At the r2SCAN+rVV10 level, a film of ScPd3(100) (Pm-3m) on Si(100) (Fd-3m) shows a closest atomic contact across the interface of 2.37 angstrom and an interface dipole Δ of -0.40 eV.
At the r2SCAN+rVV10 level, a film of Ta2GaC(0001) (P6_3/mmc) on MgS(100) (Fm-3m) shows a closest atomic contact across the interface of 2.61 angstrom and an interface dipole Δ of 2.38 eV.
At the r2SCAN+rVV10 level, a film of WSi2(101) (I4/mmm) on LaSeF(10-10) (P6_3/mmc) shows a closest atomic contact across the interface of 1.79 angstrom and an interface dipole Δ of 1.58 eV.
According to r2SCAN+rVV10, a film of IrO2(100) (P4_2/mnm) on BP(110) (F-43m) has a closest atomic contact across the interface of 1.44 angstrom and an interface dipole Δ of 0.40 eV.
According to r2SCAN+rVV10, a film of CoSi2(110) (Fm-3m) on CaHI(001) (P4/nmm) has a closest atomic contact across the interface of 3.16 angstrom and an interface dipole Δ of 0.46 eV.
According to r2SCAN+rVV10, P63/mmc Cr2AlC(0001) on P31c Ge3N4(10-10) has a closest atomic contact across the interface of 1.96 angstrom and an interface dipole Δ of 0.84 eV.
At the r2SCAN+rVV10 level, a film of Mo2B(001) (I4/mcm) on GaP(100) (F-43m) shows a closest atomic contact across the interface of 2.42 angstrom and an interface dipole Δ of -1.04 eV.
According to r2SCAN+rVV10, a film of Al(111) (Fm-3m) on LaNi2(111) (Fd-3m) has a closest atomic contact across the interface of 2.41 angstrom.